- Cu2In2Te3S (space group #5): HSE06 volume 28.0 Å³ per atom